When the gas-phase protolysis Ga(C2H5)3 + N2H4 → Ga(NH2NH)(C2H5)2 + C2H6 is calculated with transition-state theory with Eckart tunneling on PW6B95-D3(BJ)//ωB97X-D3(BJ) (remark: the same calculation in ωB97M-V missed its lab check on rates), the log10(k_∞/cm³ molecule⁻¹ s⁻¹) at 100 °C is -22.9, the log10(k_∞/cm³ molecule⁻¹ s⁻¹) at 200 °C is -21.2, the log10(k_∞/cm³ molecule⁻¹ s⁻¹) at 300 °C is -20.1 and the log10(k_∞/cm³ molecule⁻¹ s⁻¹) at 400 °C is -19.2.
When interstitial In in amorphous SiO2 (for q = +1, averaged over cells with only the lowest-energy site of each counted) is calculated with DFT-r2SCAN (remark: a learned potential made the glass), the q_Bader(In) is 0.92 e and the spin moment of the whole cell (N↑ − N↓) is 0 μ_B.